Calculated properties

Q: What does r2SCAN on r2SCAN+rVV10 geometries give for intact adsorbed TiBr4 on Si(100)-(2×1), with one OH and one H on each dimer, and every OH on the same side of the row (coverage 0.85 per nm²) (remark: the surface is metastable, as it has a lower form)?
A: The adsorbate-induced vacuum level shift relative to the adsorbate-free surface is 0.74 eV.

Q: What does r2SCAN on r2SCAN+rVV10 geometries give for the adsorbed product of the step AlMe2* → AlMe* + Me* (earlier: AlMe3 monomer dissociates at its bond to Me) on pristine anatase TiO₂(101) (coverage 0.86 per nm²) (remark: the product may have lower forms)?
A: The adsorbate-induced vacuum level shift relative to the adsorbate-free surface is -0.10 eV.

Task: estimate the r2SCAN on r2SCAN+rVV10 geometries result for adsorbed atomic O on (100)-oriented Si₀.₅Ge₀.₅ in the 2×1 dimer reconstruction with one chemisorbed Cl at every dimer atom (coverage 0.82 per nm²) (remark: one random arrangement of the alloy; a bond of the surface opens).
Answer: adsorbate-induced vacuum level shift relative to the adsorbate-free surface 0.00 eV

Q: What does r2SCAN on r2SCAN+rVV10 geometries give for the adsorbed product of the step O-Sn(NMe2)3* + H2O → O-Sn(NMe2)2(OH)* + HNMe2 (earlier: Sn(NMe2)4 binds at O-H and loses NMe2 as HNMe2) on (111) facet of In₂O₃ in the bixbyite structure, hydroxylated to 3.4 bridging OH per nm² (coverage 0.56 per nm²) (remark: the product may have lower forms)?
A: The adsorbate-induced vacuum level shift relative to the adsorbate-free surface is 0.47 eV.